Calculated properties

With RPBE//rev-vdW-DF2, we obtain for the reaction Mo(N(CH3)2)4* + O* → Mo(CH3NCH2)(N(CH3)2)3* + OH* on Mo(111) (remark: this method puts whole depositions too far uphill) a reaction energy E$_{rxn}$, non-interacting separate adsorbates of -0.38 eV.
Calculations on the reaction Al(N(CH3)2)2(EtCp)* → Al(N(CH3)2)(EtCp)* + N(CH3)2* on Al/Ni-terminated NiAl(110) with rev-vdW-DF2 (remark: this method puts whole depositions too far uphill) yield a reaction energy E$_{rxn}$, non-interacting separate adsorbates of 0.11 eV.
Calculations on the reaction Si-O + H2O → Si-OH + H-O of one molecule with one Si-O bond in amorphous SiO$_{2}$ with one OH group per six Si atoms (Si$_{36}$O$_{75}$H$_{6}$ model) (one representative site, d(Si–O) = 1.62 Å, ∠Si–O–Si = 142°, attacked Si bound to 4 O, leaving O to 2 Si) with r2SCAN on r2SCAN+rVV10 geometries (remark: the same calculation in r2SCAN+rVV10 missed its lab check on reaction energies; the glass is a bond-switching model) yield a reaction energy relative to the gas-phase molecule and the pristine glass (negative = exothermic) of 0.24 eV.
Calculations on the etch step (*Si)(*SiH)SiCl2 → the surface without it + SiCl2(g) (SiCl2 leaving; once the site has reacted with 1 HCl) on H-covered Si(110) with one adatom bound to each topmost Si (1.25 nm² supercell) with HSE06-D3(BJ)//r2SCAN+rVV10 with a ωB97M-V cluster correction (remark: r2SCAN+rVV10 missed its lab check on desorption) yield a rxn energy (to sep. products) of 1.38 eV and a desorption energy of the gas-phase product of 0.38 eV.
Calculations on *(CH$_{3}$)$_{3}$CNH$_{2}$ + *O → *CH$_{3}$C(CH$_{2}$)(CH$_{3}$)NH$_{2}$ + *OH on Ru(0001) with RPBE//rev-vdW-DF2 (remark: not checked against measurements) yield a reaction energy E$_{rxn}$, non-interacting separate adsorbates of 0.73 eV.
Calculations on Al(Me-amd)I* → Al(Me-amd)* + I* on the Al/Rh-terminated RhAl(110) surface (Me-amd: N,N'-dimethylacetamidinate) with rev-vdW-DF2 (remark: this method puts whole depositions too far uphill; a pose with a barely broken bond is lower) yield a reaction energy E$_{rxn}$, non-interacting separate adsorbates of -0.38 eV.
Calculations on the reaction Si-CH3 + H2O → Si-OH + CH4 of one molecule with one Si-CH3 bond in amorphous SiCN:H with a hydrogen content of 39 at.% (simulation cell Si$_{36}$N$_{22}$C$_{28}$H$_{54}$) (scission of one 1.86 Å bond chosen for its low-lying transition state, with 3 N and 1 C around the attacked silicon and 3 H and 1 Si around the leaving carbon, whose other bonds lie 109°, 112° and 113° from it) with PBE0-D3(BJ) on r2SCAN+rVV10 geometries (remark: the same calculation in r2SCAN+rVV10 missed its lab check on reaction energies; the glass is a bond-switching model) yield a ΔE$_{rxn}$ (vs. free molecule + empty glass, by-product removed to the gas phase, negative = favourable) of -1.07 eV.
With RPBE//rev-vdW-DF2, we obtain for H loss from Ta(NH$_{3}$)I$_{3}$* to give Ta(NH$_{2}$)I$_{3}$* and H* on the N-terminated (10$\bar{1}$1) facet of epsilon-TaN (remark: this method puts whole depositions too far uphill) a reaction energy E$_{rxn}$, non-interacting separate adsorbates of -1.06 eV.
Calculations on *CH$_{3}$C(O)CHCHCHCH + *O → *CH$_{2}$C(O)CHCHCHCH + *OH on Ir(211) with RPBE//rev-vdW-DF2 (remark: not checked against measurements) yield a reaction energy E$_{rxn}$, non-interacting separate adsorbates of -0.12 eV.
Calculations on the reaction HfCl4 → HfCl3* + Cl* at a full inhibitor layer of butanoic acid (bound by nPrCOOH → C4H7O* + O* + ½ H2; 4.0 per nm²) on bare W(110) (1.48 nm² cell) with optB88-vdW//r2SCAN+rVV10 (remark: not checked against measurements; the inhibitors move aside, over an unknown barrier) yield a final-state energy with products adsorbed, relative to reactants at infinite separation of -0.91 eV.
With RPBE//r2SCAN+rVV10, we obtain for the reaction H2 → H* + H* on clean (111) surface of platinum (1.07 nm² surface unit cell) (remark: not checked against measurements; its electronic state is in doubt) a final-state energy with products adsorbed, relative to reactants at infinite separation of -0.53 eV.
With optB88-vdW//rev-vdW-DF2, we obtain for CHNH$_{2}$* → NH$_{2}$* + CH* on the Si-terminated (10$\bar{1}$1) surface of hexagonal MoSi$_{2}$ (remark: not checked against measurements) a reaction energy E$_{rxn}$, non-interacting separate adsorbates of -1.13 eV.